DFT results

compound, symmetry, system, theory, remark, result
monoclinic Cu4ZnHgSn2Se6Te2, Cm, -, WC, -, calculated band gap 0.00 eV
monoclinic In5Ga3TeSe7, Pm, -, r²SCAN+D3(BJ), -, lattice constant a 6.877 Å; lattice constant b 3.951 Å; lattice constant c 16.80 Å
U2Ru2Sn, P4/mbm, "(100) surface, 7.5 Å film", HSE06, doubtful: it includes the strain energy of another functional's geometry, surface energy 1.66 J/m2
orthorhombic Ti3Mo2Pt, Cmmm, -, MACE-MPA-0 (machine-learned potential), -, volume 15.7 Å³/atom
trigonal In2AlN3, P-3m1, "(10-10) surface plane, 10.9 Å thick layer", r²SCAN, -, surface energy 2.21 J/m2
tetragonal Hf4RuRh3, I4/mmm, "(100) surface plane, 6.8 Å thick layer", HSE06, doubtful: it includes the strain energy of another functional's geometry, surface energy 1.78 J/m2
monoclinic Y2Ti2Ga2B, C2/m, -, PBEsol, -, bulk modulus 86 GPa
rhombohedral Ge4Si7C, R3, "neutral vacancy on the silicon sublattice (V(Si)) (site 3 of 5), 24-atom cell, μi = μi(pure element)", rev-vdW-DF2, doubtful: it includes the strain energy of another functional's geometry, defect formation energy 1.38 eV
monoclinic MnN2Cl2, C2/m, -, PBEsol+DMFT, not the ground state, largest lasting moment of a d shell in the paramagnet 4.870 μB; largest instantaneous moment of a d shell 4.883 μB
TeO3, R-3c, "Lu substituting for Te, 25% Lu", AM05, -, net spin moment of the cell 3 μB; largest spin moment on one atom 0.413 μB
monoclinic Ag2In5Sn, Cm, "(010) surface plane, 6.4 Å thick layer", optB88-vdW, doubtful: it includes the strain energy of another functional's geometry, surface energy 0.39 J/m2
La2PAs, P4/mmm, -, PBEsol, -, density of states within about 0.4 eV of the Fermi level 0.177 states/eV per atom
orthorhombic VCr3, Cmcm, -, HSE06, -, density of states within about 0.2 eV of the Fermi level 0.400 states/eV per atom
La2AsSe, I41/amd, "neutral La vacancy, 32-atom cell", LDA, -, density of states within about 0.4 eV of the Fermi level 0.293 states/eV per atom
trigonal MoSi7C8, P3m1, -, r²SCAN+rVV10, -, density of states within about 0.4 eV of the Fermi level 0.113 states/eV per atom
triclinic W3Se4STe, P1, -, r²SCAN+D3(BJ), -, energy of formation -0.57 eV/atom
NaCdAs, F-43m, -, PET-OMAD-S (machine-learned potential), without LO-TO splitting, top optical phonon 203 cm-1
rhombohedral V4Mo3, R-3m, "titanium on the vanadium site (Ti(V)) (site 1 of 2), substitution level 1/16", TM, -, density of states within about 0.4 eV of the Fermi level 1.033 states/eV per atom
CdHgS2, R3m, -, PBEsol, -, volume 25.2 Å³/atom
hexagonal LaAgPb, P6_3mc, "(11-20) surface plane, 9.7 Å thick layer", r²SCAN+SOC, -, density of states within about 0.2 eV of the Fermi level 0.247 states/eV per atom
hexagonal Ca3Pd2Ga3Ge, P-62m, -, PET-OMAD-S (machine-learned potential), -, energy of formation -0.62 eV/atom
Sr2As3P3, Cm, -, MACE-MPA-0 (machine-learned potential), -, bulk modulus 48 GPa
cubic Ti4FeRu3Al8, P-43m, -, ωB97X, -, calculated band gap 4.38 eV
Y2AuZn3Ga4, P-4m2, -, PBEsol, -, density of states within about 0.4 eV of the Fermi level 0.316 states/eV per atom
monoclinic Pd3Nb6S16Br2, Cm, near configuration, HISS, doubtful: it includes the strain energy of another functional's geometry, interaction energy of the pair (negative for attraction) -0.131 eV
tetragonal MnCo2Al3, P4/mmm, -, PET-OMat-S (machine-learned potential), -, volume 12.1 Å³/atom
orthorhombic Zr2Ni2In, Cmmm, "(110) surface plane, 15.0 Å thick layer", r²SCAN+rVV10, -, work function 3.77 eV
triclinic In5Al2SiSb6, P1, near configuration, PBEsol, -, calculated gap between filled and empty levels 0.000 eV
Ga2Al5N7, C2/m, -, PBEsol, -, calculated smallest direct gap 3.099 eV
HfPt2O6, P-31m, "neutral Hf interstitial, 27-atom cell, from the pure elements", r²SCAN, doubtful, defect formation energy -2.66 eV
Y6AuSe5, C2/m, -, HSE06, -, calculated band gap 0.00 eV
TiPd, -, "(100) slab, roughly 11 angstroms thick", PBEsol, -, lattice constant a 2.759 Å; lattice constant b 4.837 Å; mean distance to the nearest neighbour 2.654 Å; height between the outermost atoms 8.989 Å